quartz (SiO2) [P3_221], Ag_Si center, net spin moment: 0 μB for charge -1, 1 μB for charge -2 | hybrid DFT (HSE06) (remark: a lower electronic state was found; one vibration describes it poorly; such values missed their lab check) | Huang–Rhys factor S for relaxation in charge state -1 from the geometry of charge state -2: 61 | 1D effective phonon energy ħΩ, charge -1, -1/-2 CCD: 15 meV | Huang–Rhys factor S for relaxation in charge state -2 from the geometry of charge state -1: 80 | 1D effective phonon energy ħΩ, charge -2, -1/-2 CCD: 16 meV | spectral width of the emission at T = 0 K (e⁻ capture, initial q = -1): 0.50 eV | emission bandwidth at 0 K for hole capture by a center of charge -2: 0.51 eV
pristine Cu2O(111), ordered monolayer of the carboxylic acid C7HF5O2 (R-COOH → RCOO* + H*, R = pentafluorophenyl, H* on a surface anion), 3.23 molecules per square nanometre, with 2 in the computational cell | BEEF-vdW on rev-vdW-DF2 geometries (remark: this kind of calculation missed its lab check; such changes were mostly too negative; a non-stoichiometric surface may be more stable; includes a rearrangement of the surface) | vacuum level shift ΔE_vac on coating, excluding band bending: 0.81 eV